Simulation summary

Task: estimate the r2SCAN result for In3NiMgLa [Pmma, No. 51].
Answer: mean Bader atomic volume of lanthanum 24.6 Å³, mean Bader atomic volume of magnesium 6.7 Å³, mean Bader atomic volume of nickel 20.0 Å³ and mean Bader atomic volume of indium 27.3 Å³

Q: What does r2SCAN give for Al2Co2Y5 [Pbam, No. 55]?
A: The mean Bader atomic volume of yttrium is 20.0 Å³, the mean Bader atomic volume of cobalt is 22.5 Å³ and the mean Bader atomic volume of aluminum is 30.9 Å³.